Formula, Case, Method, Ge-site substitutional solution enthalpy of Ca [eV], E_sol(Ca_Ge) at the solubility limit [eV], Misfit volume of substitutional calcium on the germanium sublattice [Å^3], Solute–vacancy binding energy of Ca substituting for Ge [eV]
ε1-copper germanide, single calcium impurity atom, DFT (r2SCAN), 0.91, 3.02, 11.7, 0.71